Calculated properties

Within rev-vdW-DF2, AlCl₃ on the Al-terminated CuAl₂(001) slab (θ phase, initial I adatom density 6.8 per nm²) (slab area 1.46 × 10⁻¹⁴ cm² per cell) (remark: the surface itself rearranges) is found to have a net Bader charge on the adsorbate of -0.09 e, a work function change on adsorption of 0.82 eV and a highest harmonic wavenumber of the adsorbate of 550 cm-1.

NH₃ on O-precovered Ir(111) (9.7 O/nm²) (slab area 1.03 × 10⁻¹⁴ cm² per cell) was studied in rev-vdW-DF2 (remark: the layer rearranges into a higher form than its reference, and a lower one may exist; the search may have missed a lower arrangement of the layer), where its net Bader charge on the adsorbate equals 0.28 e, its work function change on adsorption equals -0.93 eV and its highest harmonic wavenumber of the adsorbate equals 3396 cm-1.

Within rev-vdW-DF2, Al-terminated Ni₂Al₃(101̄1) with an adsorbed P atom is found to have a net Bader charge on the adsorbate of -2.04 e, a work function change on adsorption (one adsorbate per 1.21 nm²) of 0.21 eV and a highest harmonic wavenumber of the adsorbate of 282 cm-1.

atomic H adsorbed on Si-terminated tetragonal WSi2(112) precovered with 12.9 O per nm² (1.24 nm² cell) was studied in rev-vdW-DF2 (remark: the surface itself rearranges; may include a further rebuilding of the surface), where its net Bader charge on the adsorbate equals -0.31 e, its work function change on adsorption equals -0.05 eV and its highest harmonic wavenumber of the adsorbate equals 1820 cm-1.

Within rev-vdW-DF2, CH3 adsorbed on Ru(0001) precovered with 0.6 cymene per nm² (1.59 nm² cell, cymene: p-cymene) is found to have a net Bader charge on the adsorbate of -0.32 e, a work function change on adsorption of -0.14 eV and a highest harmonic wavenumber of the adsorbate of 2758 cm-1.

HCl adsorbed on the Al-terminated Al₃Ti(110) surface pre-covered by 11.4 Cl nm⁻² (slab area 1.4 × 10⁻¹⁴ cm² per cell) was studied in rev-vdW-DF2 (remark: the surface itself rearranges; the layer rearranges into a lower form than its reference; an adsorbed state may be short-lived; the layer has a lower arrangement that the search missed; may include a further rebuilding of the surface), where its net Bader charge on the adsorbate equals -0.02 e, its work function change on adsorption equals 0.14 eV and its highest harmonic wavenumber of the adsorbate equals 2663 cm-1.

SiMe3(NMe2) adsorbed on TiN(111), with a full layer of F in the places of the next N (molecularly adsorbed at 1.08 per nm²) was studied in r2SCAN+rVV10 (remark: an idealized termination), where its net Bader charge on the adsorbate equals 0.04 e and its work function change on adsorption equals -0.17 eV.

octafluorocyclobutane adsorbed on hydroxylated monoclinic HfO2(001), with 7.6 bridging OH per nm² (molecularly adsorbed at 0.95 per nm²) was studied in r2SCAN+rVV10, where its net Bader charge on the adsorbate equals -0.03 e and its vacuum level shift on adsorption equals -0.12 eV.

AlH(CH3)2 adsorbed on Al/Rh-terminated RhAl(110) precovered with 7.9 CH3 per nm² (1.01 nm² cell) was studied in rev-vdW-DF2, where its net Bader charge on the adsorbate equals 0.00 e, its work function change on adsorption equals 0.36 eV and its highest harmonic wavenumber of the adsorbate equals 3003 cm-1.

Within r2SCAN+rVV10, SiMe3(NHSiMe3) adsorbed on bare bixbyite In2O3(111) (molecularly adsorbed at 0.56 per nm²) (remark: at best metastable, as a reacted form is lower in r2SCAN+rVV10) is found to have a net Bader charge on the adsorbate of 0.06 e and a vacuum level shift on adsorption of -0.64 eV.

Within rev-vdW-DF2, SiH₃Cl_ad on the CoSi(100) facet terminated by both Co and Si and already bearing Cl adatoms at an areal density of 8.5 nm⁻² (slab area 1.17 × 10⁻¹⁴ cm² per cell) (remark: the surface itself rearranges; an adsorbed state may be short-lived) is found to have a net Bader charge on the adsorbate of 0.01 e, a work function change on adsorption of -0.03 eV and a highest harmonic wavenumber of the adsorbate of 2204 cm-1.

atomic N adsorbed on GaN(10-10), with one OH on each top Ga and one H on each top N (coverage 1.01 per nm²) was studied in r2SCAN+rVV10 (remark: at best metastable, as a reacted form is lower in r2SCAN+rVV10; a bond of the surface opens), where its net Bader charge on the adsorbate equals -0.59 e, its vacuum level shift on adsorption equals 0.26 eV and its magnitude of the adsorbate's Hirshfeld spin moment equals 0.69 μB.